DFT results

Formula; Space group; System; observed; Method; Remark; Surface energy per unit area [J/m2]
orthorhombic PtAu intermetallic; Cmmm; (1 0 0) face, film thickness 6.9 Å; -; WC; doubtful: it includes the strain energy of another functional's geometry; 2.0
orthorhombic Au5Ag2Al intermetallic; Pbam; (1 0 0) face, film thickness 5.6 Å; -; DFT (r2SCAN); doubtful: it includes the strain energy of another functional's geometry; 1.0
tetragonal Au4Cu3 intermetallic; I4/mmm; (1 0 0) face, film thickness 4.4 Å; -; DFT (r2SCAN); -; 1.3
hexagonal tantalum tungsten molybdenum phosphide (TaW2MoP4); P-6m2; (11-20) face, film thickness 8.1 Å; -; optB88-vdW; doubtful: it includes the strain energy of another functional's geometry; 2.6
Ti2NbPd8; C2/m; (001) surface, 12.0 Å film; -; MACE-MPA-0 (machine-learned potential); -; 1.7
Ti3W4; R-3m; (0001) surface, 6.3 Å film; -; r2SCAN+SOC; -; 3.5
TiTa; Cmmm; (100) surface, 4.6 Å film; -; SevenNet-0 (machine-learned potential); -; 1.8
tetragonal Ba4SrAu5 intermetallic; P4/mmm; (1 1 0) face, film thickness 5.5 Å; -; hybrid DFT (HSE06); doubtful: it includes the strain energy of another functional's geometry; 0.4
rhombohedral Ni3Cu intermetallic; R-3m; (11-20) face, film thickness 3.7 Å; -; PBEsol+SOC; -; 2.5
hexagonal Ag3Cu intermetallic; P-6m2; (11-20) face, film thickness 8.4 Å; -; r2SCAN+D4; -; 1.3
monoclinic Sc4GeO8; C2/m; (1 0 0) face, film thickness 10.1 Å; -; HSEsol; doubtful: it includes the strain energy of another functional's geometry; 1.2
cubic potassium sodium antimonide (KNa2Sb); Fm-3m; (1 1 0) face, film thickness 10.9 Å; -; LDA (VWN); doubtful: it includes the strain energy of another functional's geometry; 0.4
tetragonal TiCo8 intermetallic; I4/mmm; (1 0 1) face, film thickness 9.5 Å; -; DFT (PBEsol); doubtful; 3.0
monoclinic lithium monophosphide; P2_1/c; (0 1 0) face, film thickness 7.4 Å; -; r2SCAN+rVV10; -; 0.9
tetragonal Sc2FeAg intermetallic; P4/mmm; (1 1 0) face, film thickness 8.8 Å; -; DFT (PBEsol); doubtful; 1.6
rhombohedral Zn4SSe2Te; R3m; (11-20) face, film thickness 10.0 Å; -; vdW-DF3-opt2; doubtful: it includes the strain energy of another functional's geometry; 0.4
CaMg3; P63/mmc; (0001) surface, 10.6 Å film; -; r2SCAN+D4; doubtful: it includes the strain energy of another functional's geometry; 0.7
ZrAuGa; F-43m; (110) surface, 8.8 Å film; -; DFT (PBEsol); -; 1.9
monoclinic gold tin antimonide (Au3Sn2Sb2); C2/m; (1 1 0) face, film thickness 12.1 Å; -; vdW-DF3-opt1; doubtful: it includes the strain energy of another functional's geometry; 0.7
hexagonal NpPd3 intermetallic; P6_3/mmc; (0001) face, film thickness 21.3 Å; -; DFT (PBEsol); -; 1.5
tetragonal Ta5W4Pd intermetallic; P4/mmm; (1 0 1) face, film thickness 12.7 Å; -; EAM (force field); -; 2.5
tetragonal yttrium indium selenide (Y5InSe4); I4/m; (1 0 0) face, film thickness 9.2 Å; -; DFT (PBEsol); -; 0.9
Mg4PtSi2; R-3m; (11-20) surface, 11.0 Å film; -; DFT (r2SCAN); -; 1.0
V4Pd5; I4/mmm; (001) surface, 5.5 Å film; -; HISS; doubtful: it includes the strain energy of another functional's geometry; 1.5
orthorhombic gold antimonide (Au3Sb2); Pbam; (0 1 0) face, film thickness 12.6 Å; -; MACE-MPA-0 (machine-learned potential); -; 0.3
SrMgGa4; P-6m2; (11-20) surface, 11.0 Å film; -; HISS; doubtful: it includes the strain energy of another functional's geometry; 0.8
monoclinic CdZnSSe; Pm; (0 1 0) face, film thickness 14.1 Å; -; DFT (r2SCAN); -; 0.3
4H-Ag; P63/mmc; (11-20) surface, 7.2 Å film; Ag (Fm-3m): mean surface energy = 1.14 J/m² (crystal-vapor); SCAN+rVV10; doubtful: it includes the strain energy of another functional's geometry; 1.3
Mg3ZrPt2; Pmc21; (110) surface, 3.7 Å film; -; DFT (PBEsol); -; 1.4
orthorhombic V11Mo intermetallic; Immm; (0 0 1) face, film thickness 6.3 Å; -; DFT (PBEsol); -; 2.8
Y2Mo2Ge2C; C2/m; (100) surface, 13.7 Å film; -; DFT (r2SCAN); -; 2.4
monoclinic cesium lithium iodide (Cs2Li3I5); C2/m; (0 1 0) face, film thickness 7.0 Å; -; DFT (PBEsol); -; 0.2